Computed values

| formula | symmetry | case | functional | calculated band gap E_g [eV] |
|---|---|---|---|---|
| VSnPtSe6 | P3m1, no. 156 | +0.5% uniaxial strain along [11-20] | rev-vdW-DF2 | 0.00 |